Calculated properties

r2SCAN predicts that GeMoN4Na2 in I-4 (+1.6% uniaxial strain along [001], other dimensions held) (remark: without LO-TO splitting) has a highest zone-center phonon of 969 cm-1.
r2SCAN predicts that CdPbP2 in I-42d (remark: without LO-TO splitting) has a highest zone-center phonon of 309 cm-1.